With PBEsol, we obtain for RbK2Cu3P2 (R-3m) an elastic modulus C33 of 55.14 GPa, an elastic modulus C44 of 19.12 GPa, a highest zone-center phonon frequency of the computed cell of 372.8 cm⁻¹, a ν (Hill average) of 0.281, a polycrystalline longitudinal sound velocity of 3.650 km s⁻¹ and a polycrystalline shear wave velocity of 2.013 km s⁻¹.
Calculations on MgBeGe2As4 (I-4) with PBEsol yield an elastic modulus C33 of 100.7 GPa, an elastic modulus C44 of 44.78 GPa, a highest zone-center phonon frequency of the computed cell of 483.4 cm⁻¹, a ν (Hill average) of 0.274, a polycrystalline longitudinal sound velocity of 4.964 km s⁻¹ and a polycrystalline shear wave velocity of 2.771 km s⁻¹.
Calculations on Hf4AuSiC2 (P-6m2) with PBEsol yield an elastic modulus C33 of 307.6 GPa, an elastic modulus C44 of 69.61 GPa, a ν (Hill average) of 0.294, a polycrystalline longitudinal sound velocity of 4.703 km s⁻¹, a polycrystalline shear wave velocity of 2.542 km s⁻¹ and a Debye temperature (elastic) of 338.1 K.
With PBEsol, we obtain for RhNi4Al5 (P4/mmm) an elastic modulus C33 of 233.1 GPa, an elastic modulus C44 of 128.8 GPa, a ν (Hill average) of 0.290, a polycrystalline longitudinal sound velocity of 6.763 km s⁻¹, a polycrystalline shear wave velocity of 3.680 km s⁻¹ and a Debye temperature (elastic) of 533.4 K.
With PBEsol, we obtain for NbMoIr2Al4 (P-4m2) an elastic modulus C33 of 271.4 GPa, an elastic modulus C44 of 86.35 GPa and a ν (Hill average) of 0.339.
With PBEsol, we obtain for TaCuSi2 (P4/nmm) an elastic modulus C33 of 272.1 GPa, an elastic modulus C44 of 126.8 GPa, a ν (Hill average) of 0.250, a polycrystalline longitudinal sound velocity of 6.038 km s⁻¹, a polycrystalline shear wave velocity of 3.488 km s⁻¹ and a Debye temperature (elastic) of 481.5 K.
Calculations on RbLiZrF6 (P312) with PBEsol yield an elastic modulus C33 of 33.17 GPa, an elastic modulus C44 of 11.72 GPa, a ν (Hill average) of 0.303, a polycrystalline longitudinal sound velocity of 3.507 km s⁻¹, a polycrystalline shear wave velocity of 1.865 km s⁻¹ and a Debye temperature (elastic) of 240.4 K.
Calculations on Sr2Se3 (I41md) with SOGGA yield an elastic modulus C33 of 82.26 GPa, an elastic modulus C44 of 14.52 GPa, a ν (Hill average) of 0.296, a polycrystalline longitudinal sound velocity of 3.582 km s⁻¹, a polycrystalline shear wave velocity of 1.927 km s⁻¹ and a Debye temperature (elastic) of 214.2 K.